Computed values

compound  symmetry  method  net magnetization [μB per atom]
Hg1 Mg4 Se5  R3m, rhombohedral  r2SCAN+rVV10  0.00
Cu2 Hg1 Se1 Si1 Te3  Cm, monoclinic  r2SCAN+rVV10  0.00